Computed values

Formula & Space group & System & Theory & Remark & Result \\
\hline
3C-carborundum & - & Sb atom occupying a Si lattice site, 1 in every 16 substituted & HSE06 & doubtful & total spin moment per cell 0.250 Bohr magnetons; max. atomic spin moment m$_{s}$ 0.017 Bohr magnetons \\
Al3GaO6 & Cm & Pb substituting for Al (site 1 of 3), 1 in 9 & optB86b-vdW & - & total spin moment per cell 0.944 Bohr magnetons; max. atomic spin moment m$_{s}$ 0.264 Bohr magnetons \\
hexagonal Ba$_{2}$H$_{3}$NO$_{6}$ & P$\bar{6}$2m & Y atom occupying a Ba lattice site, 1 in every 4 substituted & PBEsol & - & total spin moment per cell 1 Bohr magnetons; max. atomic spin moment m$_{s}$ 0.242 Bohr magnetons \\
monoclinic ordered Sc$_{0.8}$In$_{0.2}$N & C2/m & neutral missing Sc atom (site 1 of 2), supercell size: 30 atoms & PBE & doubtful & total spin moment per cell 0.164 Bohr magnetons; max. atomic spin moment m$_{s}$ 0.021 Bohr magnetons \\
skutterudite cobalt triantimonide & - & Pt atom occupying a Co lattice site, 1 in every 8 substituted & PBEsol & doubtful & total spin moment per cell 0.235 Bohr magnetons; max. atomic spin moment m$_{s}$ 0.036 Bohr magnetons \\
rhombohedral ordered In$_{0.4}$Ga$_{0.6}$N & R3m & Sn atom occupying an In lattice site (site 1 of 2), doped with 25% tin & PBEsol & doubtful & total spin moment per cell 0.102 Bohr magnetons; max. atomic spin moment m$_{s}$ 0.013 Bohr magnetons \\
cobalt dichloride (CoCl$_{2}$) & - & neutral missing Co atom in a sheet, supercell size: 36 atoms & PBE & - & total spin moment per cell 35 Bohr magnetons; max. atomic spin moment m$_{s}$ 2.577 Bohr magnetons \\
monoclinic titanium orthosilicate (TiSiO$_{4}$) & P2 & Cl atom occupying an O lattice site (site 2 of 6), 1 in every 24 substituted & LDA & - & total spin moment per cell 1 Bohr magnetons; max. atomic spin moment m$_{s}$ 0.474 Bohr magnetons \\
GeSiO4 & P21/c & neutral Si vacancy, 36-atom cell & PBE+D3(BJ) & doubtful: the moment doesn't fit the electron count, so bands are partly filled on this k-mesh & total spin moment per cell 3.536 Bohr magnetons; max. atomic spin moment m$_{s}$ 0.467 Bohr magnetons \\
trigonal HfAsI & P3m1 & neutral missing As atom, -1% biaxial epitaxial strain on (0001) (ordered-phase indexing), 27-atom simulation cell & HSE06 & doubtful & total spin moment per cell 1 Bohr magnetons \\
monoclinic Nb$_{2}$ZrSrO$_{8}$ & C2 & As atom occupying an O lattice site (site 1 of 4), doped with 6.25% arsenic & PBE & - & total spin moment per cell 1 Bohr magnetons; max. atomic spin moment m$_{s}$ 0.291 Bohr magnetons \\
trigonal Sn$_{2}$PbSSe$_{2}$ & P3m1 & Bi atom occupying a Sn lattice site (next to 3 S and 3 Se), doped with 25% bismuth & HSE03 & doubtful & total spin moment per cell 0.481 Bohr magnetons; max. atomic spin moment m$_{s}$ 0.075 Bohr magnetons \\
tetragonal dipotassium selenide (K$_{2}$Se) & I4/mmm & neutral Se-on-K antisite, 24-atom supercell at +1.5% (001) epitaxial strain & LDA & - & total spin moment per cell 1 Bohr magnetons; max. atomic spin moment m$_{s}$ 0.445 Bohr magnetons \\
rhombohedral AlScCTe & R3m & neutral missing Al atom, supercell size: 28 atoms & PBEsol & doubtful: the moment doesn't fit the electron count, so bands are partly filled on this k-mesh & total spin moment per cell 1.284 Bohr magnetons; max. atomic spin moment m$_{s}$ 0.236 Bohr magnetons \\
triclinic zinc metatitanate (ZnTiO$_{3}$) & P$\bar{1}$ & In atom occupying a Zn lattice site, 1 in every 6 substituted & PBEsol & - & total spin moment per cell 1 Bohr magnetons; max. atomic spin moment m$_{s}$ 0.173 Bohr magnetons \\
monoclinic Y$_{4}$AsO$_{4}$Cl & P2/m & neutral missing Y atom (site 2 of 2), supercell size: 30 atoms & PBE & - & total spin moment per cell 1 Bohr magnetons; max. atomic spin moment m$_{s}$ 0.183 Bohr magnetons \\
orthorhombic ordered Mg$_{0.5}$Zn$_{0.5}$O & Pmc2$_{1}$ & neutral missing Mg atom, supercell size: 32 atoms & PBE+D3 & - & total spin moment per cell 2 Bohr magnetons; max. atomic spin moment m$_{s}$ 0.352 Bohr magnetons \\
AlBP2 & P-4m2 & Si substituting for P, 1 in 16 & PBEsol & doubtful & total spin moment per cell 0.333 Bohr magnetons; max. atomic spin moment m$_{s}$ 0.045 Bohr magnetons \\
Mg4ZnO5 & Immm & N substituting for O (site 1 of 3), 1 in 25 & PBE+D3 & - & total spin moment per cell 1 Bohr magnetons; max. atomic spin moment m$_{s}$ 0.588 Bohr magnetons \\
trigonal ordered Sn$_{0.5}$Si$_{0.5}$C & P3m1 & neutral missing C atom (site 1 of 6), supercell size: 36 atoms & PBE & doubtful: the moment doesn't fit the electron count, so bands are partly filled on this k-mesh & total spin moment per cell 1.621 Bohr magnetons; max. atomic spin moment m$_{s}$ 0.170 Bohr magnetons \\
B6As & R-3m & Se substituting for As, 1 in 4 & HSEsol & doubtful & total spin moment per cell 0.000 Bohr magnetons; max. atomic spin moment m$_{s}$ 0.000 Bohr magnetons \\
trigonal ordered In$_{0.5}$Ga$_{0.25}$Al$_{0.25}$N & P3m1, trigonal & substitutional Cd on the Al site (Cd$_{Al}$), 1 of 4 replaced & PBEsol & doubtful & total spin moment per cell 0.136 Bohr magnetons; max. atomic spin moment m$_{s}$ 0.026 Bohr magnetons \\
orthorhombic ordered Sn$_{0.5}$Ge$_{0.5}$O$_{2}$ & Pnc2 & neutral missing Sn atom, supercell size: 24 atoms & PBE+D3 & - & total spin moment per cell 4 Bohr magnetons; max. atomic spin moment m$_{s}$ 0.597 Bohr magnetons \\
rhombohedral ordered Ga$_{0.5}$Al$_{0.5}$P & R3m & neutral missing P atom (next to 1 Al and 3 Ga), supercell size: 32 atoms & PBEsol+D3 & doubtful & total spin moment per cell 0.104 Bohr magnetons; max. atomic spin moment m$_{s}$ 0.007 Bohr magnetons \\
zinc blende ZnS & F-43m & Ag substituting for Zn, 25% Ag & PBEsol & doubtful & total spin moment per cell 0.311 Bohr magnetons; max. atomic spin moment m$_{s}$ 0.079 Bohr magnetons \\
tetragonal Mo$_{2}$PbCaO$_{8}$ & I$\bar{4}$ & Cl atom occupying an O lattice site (site 1 of 2), doped with 3.12% chlorine & PBEsol & - & total spin moment per cell 1 Bohr magnetons; max. atomic spin moment m$_{s}$ 0.357 Bohr magnetons \\
rhombohedral VCrO$_{3}$ & R32 & Pt atom occupying a Cr lattice site, 1 in every 8 substituted & PW91 & - & total spin moment per cell 2.026 Bohr magnetons; max. atomic spin moment m$_{s}$ 2.534 Bohr magnetons \\
Cu2ZnGeSe4 & I-4 & Mn substituting for Cu (site 1 of 2), 25% Mn & TPSS & - & total spin moment per cell 4.094 Bohr magnetons; max. atomic spin moment m$_{s}$ 3.791 Bohr magnetons \\
monoclinic indium digermanate & - & N atom occupying an O lattice site (site 3 of 3), 1 in every 21 substituted & PBEsol & - & total spin moment per cell 1 Bohr magnetons; max. atomic spin moment m$_{s}$ 0.578 Bohr magnetons \\
cubic aluminium phosphide & - & Zn atom occupying an Al lattice site, 1 in every 27 substituted & PBE0 & doubtful & total spin moment per cell 1 Bohr magnetons \\
tetragonal manganese gallium sulfide (MnGa$_{2}$S$_{4}$) & I$\bar{4}$ & neutral missing Ga atom (site 1 of 2), supercell size: 35 atoms & PBEsol & - & total spin moment per cell 22 Bohr magnetons; max. atomic spin moment m$_{s}$ 4.036 Bohr magnetons \\
orthorhombic MgKAs & Pmmn & Bi atom occupying a Mg lattice site, at a (100) biaxial strain of -3% (ordered structure's axes), site fraction 1/8 & PBEsol0 & doubtful & total spin moment per cell 0.250 Bohr magnetons; max. atomic spin moment m$_{s}$ 0.073 Bohr magnetons \\